Computed values

| formula | space group | theory | remark | calculated energy gap [eV] |
|---|---|---|---|---|
| MgMn5Ir2 | Amm2 | PBE | doubtful | 0.00 |
| Li$_2$H$_2$SbCl | Pm, monoclinic | PBE | - | 0.36 |
| MnGeS2 | C2/m | HSE06 | - | 1.33 |
| WSnCo$_2$O$_7$ | Cm, monoclinic | PBE+U | - | 1.49 |